First-principles data

crystal & method & remark & log10 of the bimolecular rate constant in cm³/(molecule·s) at 100 °C (high-pressure limit) & log10 of the bimolecular rate constant in cm³/(molecule·s) at 200 °C (high-pressure limit) & log10 of the bimolecular rate constant in cm³/(molecule·s) at 300 °C (high-pressure limit) & log10 of the bimolecular rate constant in cm³/(molecule·s) at 400 °C (high-pressure limit) \\
\hline
the gas-phase ligand exchange NbBr5 + SiH3N(CH3)2 → Nb(N(CH3)2)Br4 + SiH3Br & transition-state theory with Eckart tunneling on PW6B95-D3(BJ)//ωB97X-D3(BJ) & not checked against measurements & -19.5 & -18.9 & -18.4 & -18.1 \\